DFT results

compound & space group & system & theory & remark & result \\
\hline
MoTe$_{2}$ & - & freestanding sheet, two layers, parallel, Te over Te & rev-vdW-DF2 & - & E$_{vac}$ − E$_{CBM}$ 4.02 eV \\
KLaBi & Imm2 & - & LAK & - & density of states N(E) averaged over approximately E$_{F}$ ± 0.4 eV 0.481 states/eV per atom \\
NiAgCu$_{2}$ & P4/mmm & - & EAM (force field) & - & shear modulus (VRH average) 23.34 GPa; Young's modulus (Voigt–Reuss–Hill average) 65.48 GPa; elastic stiffness constant C$_{11}$ 127.1 GPa; elastic stiffness constant C$_{12}$ 98.91 GPa; elastic stiffness constant C$_{13}$ 108.6 GPa; elastic stiffness constant C$_{33}$ 121.9 GPa \\
Cd$_{2}$ZnHgS$_{2}$Se$_{2}$ & R3m & 1 + 1 superlattice & AM05 & doubtful: the gap is so narrow that the bands may be inverted & conduction-band effective mass 0.05 m_e \\